Within r²SCAN, As substituting for N (site 2 of 2) in orthorhombic magnesium germanium nitride (1 out of 16) is found to have a substitution energy of 2.81 eV.